First-principles data

Q: What does r2SCAN give for a (100)-oriented Ir4PtAl5 surface (space group P4/mmm) (terminated by 3 Al (out of 5 Al), with Ir4Pt beneath and, on the other side, terminated by 2 Al (out of 5 Al), with Ir4Pt beneath)?
A: The surface energy averaged over both terminations is 2.57 J/m2 and the mean direction-averaged surface stress (tensile positive) is 3.5 N/m.

Task: estimate the r2SCAN+rVV10 result for a (101)-oriented TbZrSb surface (space group I4/mmm) (terminated by half a plane of Tb, with Zr beneath and, on the other side, terminated by half a plane of Tb, with Sb beneath).
Answer: surface energy averaged over both terminations 1.69 J/m2 and mean direction-averaged surface stress (tensile positive) 1.4 N/m

Task: estimate the r2SCAN result for a (100)-oriented Al2Ti7O15 surface (space group C2/m) (O-terminated, with O and Al beneath and, on the other side, O-terminated, with TiO beneath).
Answer: surface energy averaged over both terminations 1.12 J/m2 and mean direction-averaged surface stress (tensile positive) 0.0 N/m

Q: What does r2SCAN give for a (100)-oriented YCr6Ge6 surface (space group Amm2) (terminated by 2 Ge, with Ge beneath and, on the other side, Ge-terminated, with 3 Cr beneath)?
A: The surface energy averaged over both terminations is 1.37 J/m2 and the mean direction-averaged surface stress (tensile positive) is 1.4 N/m.

Q: What does r2SCAN give for the (001) surface of Sr2YTaO6 (strontium yttrium tantalate) (space group I4/m) (O-terminated, with 2 Sr beneath and, on the other side, YTaO4-terminated, with O beneath)?
A: The surface energy averaged over both terminations is 1.23 J/m2, the occupied surface-state energy relative to the VBM is 0.70 eV, the onset of empty surface states below the bulk CB edge is 0.55 eV and the mean direction-averaged surface stress (tensile positive) is 0.9 N/m.

Q: What does r2SCAN give for a (110)-oriented LaPt4In surface (space group F-43m) (LaPt2In-terminated, with 2 Pt beneath and, on the other side, terminated by 2 Pt, with LaPt2In beneath)?
A: The surface energy averaged over both terminations is 1.29 J/m2 and the mean direction-averaged surface stress (tensile positive) is 1.5 N/m.

Q: What does r2SCAN give for the (101) surface of YCu4Al8 (space group I4/mmm) (ending in half a plane of Al over Al and Cu2Al2 and, on the other side, ending in half a plane of Al over YCu2Al2)?
A: The surface energy averaged over both terminations is 1.28 J/m2 and the mean direction-averaged surface stress (tensile positive) is 1.9 N/m.

Q: What does r2SCAN give for a (10-11)-oriented Hf2GaC surface (space group P63/mmc) (Ga-terminated, with Hf and C beneath and, on the other side, Hf-terminated, with C beneath)?
A: The surface energy averaged over both terminations is 2.19 J/m2 and the mean direction-averaged surface stress (tensile positive) is 1.7 N/m.